Simulation summary

HSE12 predicts that AuRh7 [Fm-3m, No. 225] has a softest optical mode frequency at q = 0 (negative if unstable) of 105.6 cm-1.